We ran RPBE + transition-state theory with a kT/h prefactor on O vacancy near the amorphous HfO₂/amorphous In₂O₃ interface (2.6 Å into the amorphous In2O3 from interface 2, total charge 0, reaction: the O vacancy + H2 → 2 H on its cations) (remark: one path at one site in one model; may include a change elsewhere in the stack; not checked against measurements) and found that its zero-point-corrected log10 of the reverse reaction rate in s⁻¹ at 125 °C is 2.6 and its zero-point-corrected log10 of the reverse reaction rate in s⁻¹ at 400 °C is 7.1.
We ran HISS + transition-state theory with a kT/h prefactor on O vacancy near the amorphous Al₂O₃/amorphous InGaZn₄O₇ interface (2.6 Å into the amorphous InGaZn4O7 from interface 2, total charge +1, reaction: H in the O vacancy → the vacancy + H on a nearby anion) (remark: one path at one site in one model; the products have a lower arrangement; not checked against measurements) and found that its zero-point-corrected log10 of the reverse reaction rate in s⁻¹ at 125 °C is 10.4 and its zero-point-corrected log10 of the reverse reaction rate in s⁻¹ at 400 °C is 11.6.
When a regular Si-Si bond near the interface of SiO2 on Si0.75Ge0.25(001) strained to Si (1.6 Å into the Si0.75Ge0.25 from interface 1, total charge 0, reaction: Si-Si + H2 → Si-H + H-Si) is calculated with r2SCAN+rVV10 + transition-state theory with a kT/h prefactor (remark: one path at one site in one model; not checked against measurements), the zero-point-corrected log10 of the reverse reaction rate in s⁻¹ at 125 °C is -5.3 and the zero-point-corrected log10 of the reverse reaction rate in s⁻¹ at 400 °C is 2.4.
We ran r2SCAN+rVV10 + transition-state theory with a kT/h prefactor on an O vacancy near the SiO₂/strained-Si₀.₅Ge₀.₅(001) interface, strain set by Si (0.9 Å into the Si0.5Ge0.5 from interface 1, total charge 0, reaction: Si-Si + H2 → Si-H + H-Si) (remark: one path at one site in one model; not checked against measurements) and found that its zero-point-corrected log10 of the reverse reaction rate in s⁻¹ at 125 °C is -11.8 and its zero-point-corrected log10 of the reverse reaction rate in s⁻¹ at 400 °C is -1.5.